Calculated properties

bare TiN(100), full inhibitor layer of butylphosphonic acid (bound by BuPO3H2 → PC4H10O3* + ½ H2), 1.78 nm² cell, 5.6 molecules per nm²
functional: r2SCAN+rVV10
remark: its electronic state is in doubt
mean O-Ti bond length to the surface: 2.04 Å
mean net Bader charge of the largest adsorbed fragment per molecule: -0.69 e
change in the cell's dipole moment from the uninhibited surface (positive if its positive end points outward): -0.45 e Å